Calculated properties

| crystal | symmetry | case | method | shift of the outer O atoms toward the vacuum, relative to the slab midplane [angstrom] |
|---|---|---|---|---|
| BaHfV2O8 | P-3m1 | (10-12) surface, ending in O over O | DFT (r2SCAN) | -0.67 |